Simulation summary

Task: estimate the r2SCAN+rVV10 result for a neutral missing W atom (VW) (site 3 of 3) in NbW3Se6Te2 in Pm, no. 6 (cell size N_atoms = 24) (remark: doubtful: the cells may differ in a second way, such as a distortion that only some of them made, so their differences needn't come from the stated change).
Answer: mean density of states in a window of roughly ±0.4 eV centred on EF 0.409 states/eV per atom

Task: estimate the LAK result for HfV3Ga2N2 in P3m1, no. 156.
Answer: mean density of states in a window of roughly ±0.4 eV centred on EF 0.633 states/eV per atom

Q: What does HSE06 give for a neutral missing As atom (VAs) (site 1 of 2) in Sc6SbAs3S2 in P-1, no. 2 (cell size N_atoms = 36)?
A: The mean density of states in a window of roughly ±0.4 eV centred on EF is 0.312 states/eV per atom.

Task: estimate the HSE06 result for substitutional Al on the Sn site (AlSn) (next to 11 Ag and 1 Sn) in Ag8Sn3 in C2/m, no. 12 (on 1 of 9 sublattice sites).
Answer: mean density of states in a window of roughly ±0.4 eV centred on EF 0.258 states/eV per atom

Q: What does PBEsol give for substitutional B on the C site (B_{C}) in V3GaC in Cmcm, no. 63 (on 1 of 6 sublattice sites)?
A: The mean density of states in a window of roughly ±0.4 eV centred on EF is 0.673 states/eV per atom.

Task: estimate the HSE06 result for B substituting for C in MgLa2CoC in P4/mmm (1 in 6).
Answer: mean density of states in a window of roughly ±0.4 eV centred on EF 0.497 states/eV per atom

Task: estimate the BEEF-vdW result for Ti3Cu2O in P4_132, no. 213.
Answer: mean density of states in a window of roughly ±0.4 eV centred on EF 0.981 states/eV per atom

Q: What does PBEsol give for substitutional Mo on the Cr site (MoCr) in HfCrAs in P31m, no. 157 (on 1 of 9 sublattice sites)?
A: The mean density of states in a window of roughly ±0.4 eV centred on EF is 0.715 states/eV per atom.